According to optB88-vdW//r2SCAN+rVV10, MoO2Cl2 adsorbed on a full inhibitor layer of acetic acid (bound by AcOH → C2H3O2* + ½ H2; 7.6 per nm²), less one molecule per cell, on bare Ru(0001) (1.57 nm² cell) (remark: not checked against measurements; the adsorbed precursor is ionized, so this holds only at about one per cell) has an adsorption energy for molecular (undissociated) adsorption, negative if favourable of -0.77 eV.

At the rev-vdW-DF2//r2SCAN+rVV10 level, bis(ethylcyclopentadienyl)ruthenium adsorbed on a full inhibitor layer of benzoic acid (bound by PhCOOH + NH2* → C7H5O2* + NH3; 4.3 per nm²), less one molecule per cell, on amorphous Si3N4 with 4.3 NH2 and 4.3 NH per nm² (1.16 nm² cell) (remark: not checked against measurements; one patch of a glass that a learned potential made; the slab has a lower form) shows an adsorption energy for molecular (undissociated) adsorption, negative if favourable of -0.71 eV.

According to ωB97M-V//r2SCAN+rVV10, SiHCl3 adsorbed on dried a-SiO2 with strained, exposed Si sites and 1.4 free OH/nm² (1.45 nm² cell) (remark: not checked against measurements; one patch of a glass that a learned potential made; the slab has a lower form) has an adsorption energy for molecular (undissociated) adsorption, negative if favourable of -0.63 eV.

According to r2SCAN+rVV10, MoCl5 adsorbed on a full inhibitor layer of 1-hexyne (bound by BuCCH → C6H9* + ½ H2; 5.4 per nm²), less one molecule per cell, on bare W(110) (1.48 nm² cell) (remark: not checked against measurements; the adsorbed precursor is ionized, so this holds only at about one per cell) has an adsorption energy for molecular (undissociated) adsorption, negative if favourable of -1.33 eV.

At the ωB97M-V//r2SCAN+rVV10 level, tetrakis(dimethylamido)hafnium adsorbed on a full inhibitor layer of aniline (bound by aniline + OH* → C6H6N* + H2O; 4.2 per nm²) on a-HfO2 (6.7 OH/nm²) (1.19 nm² cell) (remark: not checked against measurements; one patch of a glass that a learned potential made) shows an adsorption energy for molecular (undissociated) adsorption, negative if favourable of -0.82 eV.

At the rev-vdW-DF2//r2SCAN+rVV10 level, RuO4 adsorbed on a full inhibitor layer of trichloro(propyl)silane (bound by Si(nPr)Cl3 → SiC3H7Cl2* + Cl*; 1.7 per nm²) on pristine TiN(100) (1.78 nm² cell) (remark: not checked against measurements; its electronic state is in doubt) shows an adsorption energy for molecular (undissociated) adsorption, negative if favourable of -5.08 eV.

At the r2SCAN+rVV10 level, tetrakis(dimethylamido)molybdenum adsorbed on a full inhibitor layer of acetylacetone (enol) (bound by Hacac + OH* → C5H7O2* + H2O; 3.6 per nm²) on a-Al2O3 (7.2 OH/nm²) (1.11 nm² cell) (remark: not checked against measurements; one patch of a glass that a learned potential made; the slab has a lower form) shows an adsorption energy for molecular (undissociated) adsorption, negative if favourable of -0.64 eV.

At the optB88-vdW//r2SCAN+rVV10 level, SiH2I2 adsorbed on a full inhibitor layer of butanethiol (bound by BuSH → C4H9S* + ½ H2; 6.1 per nm²), less one molecule per cell, on clean copper (111) surface (1.48 nm² cell) (remark: not checked against measurements) shows an adsorption energy for molecular (undissociated) adsorption, negative if favourable of -0.90 eV.